Simulation summary

Q: What does HSE06 hybrid DFT give for the Vac_O–Vac_O pair in zircon-type hafnium orthosilicate (charge -1, spin 1/2, about C1 symmetry, nucleus: Hf with 6 O at 2.13 to 2.58 Å, with the most spin) (remark: hardly checked against measurements for such a metal; this charge is never the stable one; the orbital term is left out, and may be large; the isotropic part lacks core polarization)?
A: The hafnium-177 hyperfine interaction tensor eigenvalue closest to zero is -23.2 MHz, the ¹⁷⁷Hf A-tensor eigenvalue of intermediate magnitude is -25.2 MHz and the ¹⁷⁷Hf A-tensor eigenvalue of largest magnitude is -46.8 MHz.

Task: estimate the HSE06 hybrid DFT result for the C_O–C_O pair in m-hafnium dioxide (charge -1, spin 1/2, on the O site with 4 Hf at a mean 2.20 Å and the O site with 3 Hf at a mean 2.08 Å, about C1 symmetry, nucleus: Hf with 6 O at 2.07 to 2.27 Å and 1 C at 2.35 Å, 3.7 Å from the atom with the most spin) (remark: hardly checked against measurements for such a metal; the orbital term is left out, and may be large; the isotropic part lacks core polarization).
Answer: hafnium-177 hyperfine interaction tensor eigenvalue closest to zero 16.0 MHz, ¹⁷⁷Hf A-tensor eigenvalue of intermediate magnitude 17.4 MHz and ¹⁷⁷Hf A-tensor eigenvalue of largest magnitude 29.3 MHz

Task: estimate the HSE06 hybrid DFT result for Ge_Hf in monoclinic HfZrO4 (HZO) (space group Pc) (polar orthorhombic phase, Hf and Zr in alternate (001) planes, charge -1, spin 1/2, about C1 symmetry, nucleus: Hf with 7 O at 2.07 to 2.26 Å, 3.49 Å from the atom with the most spin) (remark: this charge is never the stable one; the isotropic part lacks core polarization).
Answer: hafnium-177 hyperfine interaction tensor eigenvalue closest to zero 6.29 MHz, ¹⁷⁷Hf A-tensor eigenvalue of intermediate magnitude 6.74 MHz and ¹⁷⁷Hf A-tensor eigenvalue of largest magnitude 9.31 MHz